Computed values

At the GFN1-xTB (tight binding) level, NbMoSSe3 (P3m1) (remark: doubtful: it relaxed to a cell whose proportions differ from the given one's by over 8%) shows a volume of 18 A^3/atom.

According to vdW-DF3-opt2, CuAgB2O4 (C2) has a directionally averaged hole effective mass (harmonic mean) of 2.292 m0.

At the PBEsol level, tetragonal Na2KPS4 (I-42m) shows a CBM effective mass of 0.69 m0.

At the N12 level, monoclinic KVBr6 (C2/m) (remark: doubtful) shows a directionally averaged hole effective mass (harmonic mean) of 2.158 m0.

At the PBEsol+SOC level, cubic Mo3Pd (Pm-3n) (at the lattice parameters of Nb3Pd) shows a DOS within ~0.2 eV of E_F of 1.222 states/eV per atom.

Measurements on unstrained BN (hexagonal, P63/mmc) find a band gap of 5.9 eV. At the DD-r²SCANH level, h-BN (P6_3/mmc) ([1-100]–[0001] shear strain: +1.5%) shows a computed band gap E_g of 6.7 eV.

According to PBEsol, Sr2Co2GaGe (P4mm) (on the lattice of Sr2Ir2GaGe) has a mean nearest-neighbor separation of 2.627 Å and a ⟨d⟩ from the Co site to its 4 NNs of 2.391 Å.

According to HSE06, tetragonal Mg2SiGeAs4 (I-4) has a formation energy from the elements of -0.4 eV/atom.